PBEsol with spin–orbit coupling + Landauer transport predicts that the (10$\bar{1}$2)[1$\bar{2}$10] STGB in hcp Hf (remark: the same calculation in r2SCAN missed its lab check) has a specific resistance (resistance × area) of 1.15 fΩ m², a mean electron reflectance of 39.0 % and a Landauer conductance per unit cross-sectional area of 0.3390 ×10¹⁵ S/m². RPBE gives C at the Σ9 (114)[1-10] symmetric tilt grain boundary in fcc Cu (0.92 solute atoms per nm²) (remark: the same calculation in r2SCAN missed its lab check; a lower structure may exist) a min. E$_{seg}$, E(most stable segregation site) − E(most stable site in bulk Cu) of -0.37 eV. HSE06 predicts that the V$_{O}$–V$_{O}$ pair in tetragonal HfSiO$_4$ in I4$_1$/amd, no. 141 (charge +1, spin 1/2, about C2v symmetry, nucleus: O with 1 Si at 1.66 Å and 2 Hf at 2.13 to 2.28 Å, 1.66 Å from the atom with the most spin, mean of 2 alike) has an oxygen-17 hyperfine interaction tensor eigenvalue closest to zero of 1.95 MHz, a ¹⁷O HFC principal value A$_{ii}$ (second largest in magnitude) of 2.54 MHz, a largest-magnitude principal value of the ¹⁷O hyperfine tensor of -13.6 MHz and a core-polarization contribution to the ¹⁷O isotropic hyperfine coupling constant of 4.11 MHz. RPBE on r²SCAN geometries gives Li diffusion via vacancies in cubic CoSi$_2$ in Fm$\bar{3}$m, no. 225 (replacing silicon, with a silicon-site vacancy as its partner) (remark: not checked against measurements) a solute–vacancy binding energy (positive = attractive) of 0.08 eV. LDA predicts that wurtzite GaN with Be on 12.5% of the cation sites and Hf on 12.5% of the cation sites (stress-free, one quasi-random Ga36Be6Hf6N48 cell) (remark: not checked against measurements) has a c-axis longitudinal speed of sound under open-circuit conditions of 6.91 km/s. optB88-vdW on rev-vdW-DF2 geometries predicts that an ordered monolayer of the amine C12H27N (R-NH2 → RNH2*, R = dodecyl) on clean TiN(100) surface (3.2 × 10¹⁴ molecules/cm², 2 per cell) (remark: not checked against measurements) has a grafting energy per molecule from the vapour onto the ungrafted surface (favourable when negative) of -2.27 eV. r2SCAN gives a Zn atom (bonded to 5 O; to 4 O without the defect; 3.83 Å from the defect) at an O vacancy holding two H (charge 0; as two H on metals; the missing O was bonded to 1 Ga and 2 Zn; nearest metals Zn at 1.5 Å, Zn at 2.7 Å, Zn at 2.8 Å, Zn at 3.5 Å and Ga at 3.5 Å) in InGaZnO$_4$ (amorphous) (remark: not checked against measurements; a learned potential made the glass; the structure isn't a minimum in HSE06; includes a lasting rearrangement of the glass; with the core hole its sign may differ) an initial-state Zn 1s core-level binding energy shift relative to the Zn average in the defect-free film of 0.07 eV and an initial-state contribution to the Zn 1s binding energy shift, referenced to the same atom with no defect present of -0.46 eV. LAK gives Pt7Cu in Fm-3m (remark: not checked against measurements) a Sharvin conductance per unit area through the (001) plane of 1.47 ×10¹⁵ S/m², a Sharvin conductance per unit area through the (110) plane of 1.46 ×10¹⁵ S/m², a Sharvin conductance per unit area through the (111) plane of 1.38 ×10¹⁵ S/m² and a direction-averaged specific Sharvin conductance of 1.47 ×10¹⁵ S/m². HISS predicts that the Li$_{Ga}$ defect in beta-Ga$_2$O$_3$ (Ga site, CN = 4 (O), d$_{avg}$ = 1.84 Å, M = 2 μB (q = 0), 1 μB (q = -1)) (remark: from an extrapolated curve; such barriers missed their lab check, and real ones can be far lower) has a classical barrier to electron trapping by the defect in charge state 0, from configuration-coordinate curves of 0.60 eV. optB88-vdW//rev-vdW-DF2 predicts that the CH$_3$CHC adsorbate on a Si/Ti-terminated (131) slab of C54-type TiSi$_2$ (bulk axes a < b < c) (remark: the same calculation in rev-vdW-DF2 missed its lab check) has a formation energy relative to CH$_4$(g) and H$_2$(g) of 2.17 eV. ωB97M-V//r²SCAN+rVV10 gives EtOH adsorbed on hydroxylated bixbyite In2O3(111), with 3.4 bridging OH per nm² (coverage 0.56 × 10¹⁴ cm⁻², molecular state) (remark: not checked against measurements) an adsorbate binding energy E$_b$ (more negative = stronger binding) of -1.24 eV. harmonic transition-state theory on RPBE//rev-vdW-DF2 predicts that NH$_3$* → NH$_2$* + H* on Ru(10$\bar{1}$5) precovered with 5.9 C$_2$H$_5$/nm² (in-plane cell area 1.35 nm²) (remark: the layer has a lower arrangement that the search missed; the layer rearranges into a higher form than its reference, and a lower one may exist; the search may have missed a lower arrangement of the layer; any barrier to entering the layer is left out) has a log10 of the probability of reaction per impinging gas molecule at 300 °C, provided the layer does not block it of -12.9.